Calculated properties

compound & case & method & remark & thermodynamic energy threshold E_thr at 0 K [eV] \\
\hline
gas-phase dissociative ionization e⁻ + GeMeI3 → GeI3⁺ + CH3 + 2 e⁻ & - & ωB97M-V//ωB97X-D3(BJ) & not checked against measurements & 10.63 \\
gas-phase ion-pair formation e⁻ + dmap → CH2NMe2⁻ + MeCHO⁺ + e⁻ & parent molecule: 1-dimethylamino-2-propoxyl radical & PBE0-D3(BJ)//ωB97X-D3(BJ) & not checked against measurements & 10.55 \\
FeO⁻ formation through loss of neutral OH in DEA to gaseous FeO(OH) & - & PBE0-D3(BJ)//ωB97X-D3(BJ) & not checked against measurements; a ground state's spin is unsure & 2.37 \\
reaction POF₃(g) + e⁻ → POF₂(g) + F⁻(g) & - & B2GP-PLYP-D3(BJ)//ωB97X-D3(BJ) & not checked against measurements & 2.62 \\
gas-phase dissociative ionization e⁻ + CoCl2(SMe2) → CoCl2 + Me2S⁺ + 2 e⁻ & - & B2GP-PLYP-D3(BJ)//ωB97X-D3(BJ) & not checked against measurements & 9.54 \\
the gas-phase dissociative ionization e⁻ + IrCp(CNMe) → Ir(CNMe)⁺ + Cp + 2 e⁻ & CNMe: methyl isocyanide & PBE0-D3(BJ)//ωB97X-D3(BJ) & not checked against measurements; a ground state's spin is unsure & 10.47 \\
the gas-phase dissociative ionization e⁻ + C2H5Cl → CH2Cl⁺ + CH3 + 2 e⁻ & parent molecule: chloroethane & r2SCAN-D4//ωB97X-D3(BJ) & - & 12.34 \\
gas-phase dissociative ionization e⁻ + Si(NMe2)3(NEtMe) → Si(NMe2)3 + NEtMe⁺ (rearranged) + 2 e⁻ & - & PBE0-D3(BJ)//ωB97X-D3(BJ) & not checked against measurements & 9.26 \\
gas-phase dissociative ionization e⁻ + Si(vinyl)F2 → SiF2⁺ + C2H3 + 2 e⁻ & - & B2GP-PLYP-D3(BJ)//ωB97X-D3(BJ) & not checked against measurements & 12.78 \\
Cl-loss channel forming BCl(O₂CH)⁻ in DEA to gaseous BCl₂(O₂CH) & - & ωB97M-V//ωB97X-D3(BJ) & not checked against measurements & 3.12 \\
F-loss channel forming PCl₂⁻ in DEA to gaseous PFCl₂ & - & ωB97M-V//ωB97X-D3(BJ) & not checked against measurements & 3.43 \\
gas-phase dissociative electron attachment e⁻ + SiH3(OSiMe3) → SiH2(OSiMe3)⁻ + H & - & r2SCAN-D4//ωB97X-D3(BJ) & not checked against measurements & 2.58 \\
gas-phase dissociative ionization e⁻ + GaBr3(PMe3) → GaBr2(PMe3)⁺ + Br + 2 e⁻ & - & r2SCAN-D4//ωB97X-D3(BJ) & not checked against measurements & 9.79 \\
gas-phase ion-pair formation e⁻ + Al(CH2tBu)Cl2 → AlCl2⁻ + CH2tBu⁺ (rearranged) + e⁻ & - & ωB97M-V//ωB97X-D3(BJ) & not checked against measurements & 7.48 \\
W⁺ + H⁻ ion-pair channel in gas-phase electron–WH collisions & - & CCSD(T)//ωB97X-D3(BJ) & not checked against measurements; includes a large, rough spin-orbit shift & 9.72 \\
electron-impact fragmentation of TiF₃(NH₂) gas into the positive ion TiF₃⁺ and the negative ion NH₂⁻ & - & CCSD(T)//ωB97X-D3(BJ) & not checked against measurements & 12.30 \\